DFT results

When CaPt2Ge2 (I4/mmm) is calculated with r²SCAN, the formation energy is -0.78 eV per atom.
When Fr2AsOCl3F2 (Cm, #8) is calculated with r²SCAN, the formation energy is -1.83 eV per atom.
We ran AM05 on ScAu2Sn (P4/mmm, #123) and found that its formation energy is -0.56 eV per atom.
We ran optB88-vdW on SrAu2Te2 (P-3m1) (remark: doubtful: it includes the strain energy of another functional's geometry) and found that its formation energy is -0.57 eV per atom.
We ran MACE-MPA-0 (machine-learned potential) on ordered Hf0.75Ti0.25N (P4/mmm, #123) and found that its formation energy is -1.80 eV per atom.
We ran LDA on AlGa2As2Sb (P3m1, #156) and found that its formation energy is -0.25 eV per atom.
When CrPdFe4 (F-43m, #216) is calculated with r²SCAN, the formation energy is 0.24 eV per atom.
We ran PBEsol on HfSnO4 (I41/amd, #141) and found that its formation energy is -2.46 eV per atom.
We ran AM05 on ReVB2 (Amm2, #38) and found that its formation energy is -0.64 eV per atom.
We ran PET-OMat-S (machine-learned potential) on Gd3CoSn (Pm-3m) and found that its formation energy is -0.34 eV per atom.
We ran r2SCAN+D3(BJ)-ATM on Sc4In3N7 (Immm, #71) (remark: doubtful: it includes the strain energy of another functional's geometry) and found that its formation energy is -1.25 eV per atom.
We ran PET-OMat-S (machine-learned potential) on BeHg3Se2Te2 (Cmm2, #35) and found that its formation energy is -0.24 eV per atom.
When CsRb2InCl4 (P2/m, #10) is calculated with vdW-DF-cx, the formation energy is -1.79 eV per atom.
When Mg2PtAg (P4/mmm, #123) is calculated with r²SCAN, the formation energy is -0.56 eV per atom.
We ran HSE06 on Ru3Al5 (P2/m, #10) and found that its formation energy is -0.51 eV per atom.
In experiments on SnSe2 (P-3m1), the formation enthalpy is -124.7 kJ/mol (298 K). We ran HSE06+D3(BJ) on SnSe2 (R-3m, #166) (remark: doubtful: it includes the strain energy of another functional's geometry) and found that its formation energy is -0.43 eV per atom.
When SiGe (Iba2) is calculated with vdW-DF3-opt1 (remark: doubtful: it includes the strain energy of another functional's geometry), the formation energy is 0.15 eV per atom.
We ran WC on CaGeN (P4/nmm, #129) (remark: doubtful: it includes the strain energy of another functional's geometry) and found that its formation energy is -0.79 eV per atom.
When Fe3PtB2 (Fmm2) is calculated with vdW-DF (remark: doubtful: it includes the strain energy of another functional's geometry), the formation energy is -0.13 eV per atom.
We ran r²SCAN on TiVCSi (Pmm2, #25) and found that its formation energy is -0.33 eV per atom.
We ran PBEsol on SrNiZnGe2 (I4mm, #107) and found that its formation energy is -0.42 eV per atom.
We ran PBEsol on In6Sb3Te2Se (C2/m, #12) and found that its formation energy is -0.19 eV per atom.
We ran rMS-RPBEl on TaZnAl (P4/nmm, #129) (remark: doubtful: it includes the strain energy of another functional's geometry) and found that its formation energy is -0.09 eV per atom.
When HfPd2 (Fddd, #70) is calculated with BEEF-vdW, the formation energy is -0.77 eV per atom.
We ran PBEsol on NbRhAg2 (P4/mmm, #123) and found that its formation energy is 0.17 eV per atom.
We ran rev-vdW-DF2 on HfPtS4 (P-3m1, #164) and found that its formation energy is -1.11 eV per atom.
We ran PBEsol on Ag2LiSb (P63/mmc, #194) and found that its formation energy is -0.15 eV per atom.
We ran r²SCAN on Mn4ZnGa3Ge4 (Amm2) and found that its formation energy is -0.11 eV per atom.
When W3Cr5 (P4/mmm, #123) is calculated with PBEsol, the formation energy is 0.06 eV per atom.
When Cs2TaOBr5 (I4mm, #107) is calculated with LDA, the formation energy is -2.08 eV per atom.
When Mn3Zn2Al (Cmmm, #65) is calculated with r2SCAN+rVV10, the formation energy is -0.18 eV per atom.
We ran PET-OMat-S (machine-learned potential) on BaCa2S3 (Immm) and found that its formation energy is -2.01 eV per atom.